AlIn$_2$N$_4$Sc (space group Pm) by LDA → harmonic mean of the directional hole effective masses 0.479 m0